CaCu$_{4}$Rh (space group F-43m), neutral missing calcium atom, 24-atom supercell, elemental reference states / DFT-PBEsol / formation energy 3.22 eV
Ag$_{5}$Al$_{3}$, slab model of the (100) surface, ~9 Å slab cut parallel to {103} of the tetragonal parent structure, with Pd occupying the outermost Ag sites / DFT-HSE06 (remark: doubtful) / density of states within about 0.2 eV of the Fermi level 0.282 states/eV per atom
AcNa$_{2}$S$_{4}$Y (space group P2/m), neutral missing actinium atom, calculated in a cell of 32 atoms / DFT-r2SCAN / net spin moment of the cell 3 μB / largest spin moment on one atom 0.425 μB
cubic perovskite KO$_{3}$U / DFT-HSE06 / magnetic moment 0.20 μB per atom
SrMg2Ag4, (100) film, about 11 Å thick (on the ordered crystal's own axes) / vdW-DF2 / work function 4.36 eV
LaPt2SnP (space group P4/nmm), (110) surface, 4.5 Å film / DFT-HSE06 (remark: doubtful: it includes the strain energy of another functional's geometry) / surface energy 0.92 J/m²
Al$_{2}$CNTa$_{4}$ (space group P-3m1) / DFT-r2SCAN / formation energy -0.68 eV per atom
Ni$_{8}$P$_{2}$Sc(001) surface (space group C2/m), film thickness 13.4 Å / DFT-r2SCAN / density of states within about 0.2 eV of the Fermi level 0.653 states/eV per atom
F$_{8}$Ni$_{2}$Pt, slab model of the (001) surface, about 8 Å thick, orientation given in the ordered crystal's axes, with chlorine in place of the outermost fluorine / DFT-r2SCAN / electron affinity 5.72 eV
C$_{7}$Hf$_{2}$Nb$_{2}$Ti$_{3}$ (space group R-3m) / DFT-PBEsol / density of states within about 0.4 eV of the Fermi level 0.225 states/eV per atom
AlCuSTe (space group I2$_{1}$2$_{1}$2$_{1}$), silicon atom occupying an aluminum lattice site, 1/8 substitution / DFT-r2SCAN / substitution energy 2.63 eV
antifluorite potassium polonide(111) surface, film thickness 14.3 Å / WC / electron affinity 1.87 eV
Fe2O3 (space group R-3c), F substituting for O, 16.7% F / DFT (LDA) (remark: doubtful: the cells may be in different spin or electronic states, so their differences needn't come from the stated change) / net spin moment of the cell 16.32 μB
K2CuP (space group Cmcm), Ag substituting for Cu, 1 in 8 / DFT-HSE06 / substitution energy 0.09 eV
Y3Si, (010) film, about 14 Å thick, with Sc for the outermost Y / DFT-HSE06 / work function 3.27 eV
clinopyroxene CaZnGe2O6 (space group C2/c), (001) surface, 7.9 Å film / DFT-HSE06 / ionization energy 7.59 eV
BaLaO$_{5}$Ti$_{2}$ (space group P4/mmm), calcium atom occupying a barium lattice site, 1/4 substitution / PBEsol+DMFT / largest lasting moment of a d shell in the paramagnet 0.176 μB / largest instantaneous moment of a d shell 1.332 μB
Pd5Al3 (space group Pbam), Pt substituting for Pd (next to 5 Al and 7 Pd), 1 in 20 / vdW-DF-cx (remark: doubtful: it includes the strain energy of another functional's geometry) / substitution energy -0.17 eV
CeGeTi(001) surface (space group I4/mmm), film thickness 7.9 Å / DFT-PBEsol / surface energy 0.84 J/m²
CuZn$_{6}$Zr$_{2}$, slab model of the (0001) surface, about 11 Å thick, orientation given in the ordered crystal's axes, with silver in place of the outermost zinc / DFT-r2SCAN / work function 4.37 eV
Mg$_{4}$MnSTe$_{4}$(100) surface (space group I-4), film thickness 9.8 Å / DFT-r2SCAN / largest spin moment on one atom 4.382 μB
Al$_{4}$Mo$_{2}$NbPt$_{4}$ (space group Cm), neutral missing molybdenum atom (next to 6 Al and 6 Pt), calculated in a cell of 33 atoms / DFT-r2SCAN / mean outward shift of the defect site's first shell of neighbours -0.021 Å / largest shift of a host atom 0.158 Å
Pt7Ge (space group Fm-3m), neutral Pt vacancy (next to 12 Pt), 32-atom cell, Pt-rich / r2SCAN+rVV10 / formation energy 1.02 eV
W2SeTe3 (space group P2/m), sheet, 2 layers / rVV10 / calculated smallest direct gap 1.026 eV